Simulation summary

bare a-InGaZnO₄, surface In atom (bonded to 4 O, and to N of the adsorbate; 1.1 Å below the adsorbate-free surface's top heavy atom) beside intact adsorbed Hf(NMe2)4, adsorbate coverage of 0.86 per nm² by r2SCAN+rVV10 (remark: one small patch, and a learned potential made the glass; partly dissociated, with a bond stretched by over 18%) → shortest In–O bond 2.00 Å, maximum In–O bond length 2.32 Å, substrate–adsorbate bond distance d(In–N) 2.20 Å